Calculated properties

According to r2SCAN+rVV10, a 3-atom Ti nanocluster on the Si(100)-(2×1) surface whose dimer atoms are each terminated by one H (energetically lowest form found, including reactive binding to the surface) (remark: an atom lies within the surface; it reacts with the surface, and a lower structure may well be missing) has a shortest Ti-Ti distance within the cluster of 2.61 Å, a shortest distance to a surface H atom of 1.80 Å, a net Hirshfeld spin moment on the cluster of 0.0 μB and an adhesion energy against the free cluster frozen in this shape (positive if bound) of 9.39 eV.
According to r2SCAN+rVV10, Ti_6/TiN(100) (clean surface) (lowest in energy among the flat-lying isomers) (remark: its magnetic state differs between methods) has a shortest Ti-Ti distance within the cluster of 2.67 Å, a shortest distance to a surface N atom of 1.95 Å, a net Bader charge on the cluster of 2.37 e, a net Hirshfeld spin moment on the cluster of 8.0 μB and an adhesion energy against the free cluster frozen in this shape (positive if bound) of 15.75 eV.